{"compound": "C3Si4Sn3", "space_group": "#160", "method": "DFT-PBEsol", "bulk modulus [GPa]": 90}
{"compound": "CaP2Sn", "space_group": "#122", "method": "DFT (LDA)", "mean electron effective mass [m_e]": 0.68}
{"compound": "AsBa4BrSe2", "space_group": "#10", "method": "PET-MAD-S 1.6+D3(BJ) (machine-learned potential)", "shear modulus (Hill average) [GPa]": 20.81, "Young's modulus (Hill average) [GPa]": 52.24, "Poisson's ratio (Hill average)": 0.255, "longitudinal speed of sound in a polycrystal [km/s]": 3.599, "transverse speed of sound in a polycrystal [km/s]": 2.064, "elastic Debye temperature [K]": 205.5}
{"compound": "Mg3Zn2O5", "space_group": "I4/mmm", "method": "HSE12", "computed smallest direct gap [eV]": 5.369}